Calculated properties

According to r2SCAN+rVV10, orthorhombic PbYCuTe3 (space group Cmcm, #63) has a 5s-projected electron count per Te site in the occupied bands of 1.8, an occupied Te 5s band centre relative to the VBM of -11.16 eV, a 5p-projected electron count per Te site in the occupied bands of 4.6 and an occupied Te 5p band centre relative to the VBM of -2.62 eV.
At the r2SCAN+rVV10 level, SrCa2Sb2 (space group P-3m1) shows an in-plane (ab) electron effective mass of 0.57 mₑ and a me* along c of 0.98 mₑ.
According to r2SCAN, trigonal Sc3ZrC2Sb2 (space group P3m1, #156) has a 450 nm reflectance of 47 %, a 550 nm reflectance of 49 %, a 633 nm reflectance of 56 % and a 650 nm reflectance of 57 %.
According to r2SCAN, half-Heusler MgAuSn (space group F-43m, #216) has an Au 5d contribution to N(EF) in states per eV per Au atom of 0.075, a Sn 5s contribution to N(EF) in states per eV per Sn atom of 0.037 and a Sn 5p contribution to N(EF) in states per eV per Sn atom of 0.66.
At the r2SCAN level, tetragonal NbS (space group I4_1md, #109) shows a heat of formation of -1.1 eV/atom.
At the r2SCAN level, ZnSn2F6 (space group C2/m) shows a bandgap (r2SCAN, SOC not included) of 3.84 eV.
According to r2SCAN+rVV10, monoclinic Tl6IBr5 (space group C2/m, #12) has an average Tl Bader charge of 0.66 e, an average I Bader charge of -0.58 e and an average Br Bader charge of -0.67 e.
According to r2SCAN, orthorhombic HfAlB4 (space group Immm, #71) has a plasma frequency of 5.80 eV, a root-mean-square Fermi velocity of 8.38 ×10⁵ m/s, a ρ·λ of 13.1 ×10⁻¹⁶ Ω m², a lowest free-carrier plasma energy of 4.36 eV, a maximum plasma energy ħω_p of 7.01 eV and a resistivity–mean free path product along the best axis of 10.0 ×10⁻¹⁶ Ω m².